DFT results

With r2SCAN+rVV10, we obtain for In2SiTe5 (P-3m1) a theoretical density of 5.73 g/cc, an energy above the convex hull of competing phases of 192 meV per atom, a cohesive energy of 2.96 eV/atom and a DOS at EF of 0.42 per eV per atom. Calculations on the calcium manganese vanadium oxide Ca2MnV3O6 (C2/m, No. 12) with DFT-r2SCAN yield a theoretical density of 4.80 g/cc, an energy above the convex hull of competing phases of 115 meV per atom and a cohesive energy of 5.69 eV/atom. Calculations on CoGaB (Pmma) with DFT-r2SCAN yield a theoretical density of 6.98 g/cc, an energy above the convex hull of competing phases of 75 meV per atom, a cohesive energy of 4.72 eV/atom and a DOS at EF of 0.33 per eV per atom. Experimentally, Li2CuO2 (Immm) has a density of 3.68 g/cm³ (single crystal, X-ray diffraction). Calculations on the lithium copper oxide Li2CuO2 (C2/m, No. 12) with r2SCAN+U yield a theoretical density of 4.00 g/cc and an energy above the convex hull of competing phases of 27 meV per atom. Calculations on the tantalum iron carbide TaFe2C (I4/mmm, No. 139) with DFT-r2SCAN yield a theoretical density of 10.64 g/cc, an energy above the convex hull of competing phases of 119 meV per atom, a cohesive energy of 6.45 eV/atom and a DOS at EF of 0.46 per eV per atom. Calculations on Mg3NbFeCo (F-43m) with DFT-r2SCAN yield a theoretical density of 4.46 g/cc, an energy above the convex hull of competing phases of 156 meV per atom, a cohesive energy of 3.41 eV/atom and a DOS at EF of 0.63 per eV per atom. With r2SCAN+rVV10, we obtain for Mn2CrSbS6 (C2/m, No. 12) a theoretical density of 3.98 g/cc, an energy above the convex hull of competing phases of 80 meV per atom, a cohesive energy of 3.93 eV/atom and a DOS at EF of 0.17 per eV per atom. In experiments on YPO4 (I41/amd), the density is 4.31 g/cm³. Calculations on YPO4 (P2_1/c, No. 14) with DFT-r2SCAN yield a theoretical density of 4.48 g/cc, an energy above the convex hull of competing phases of 38 meV per atom and a cohesive energy of 6.41 eV/atom.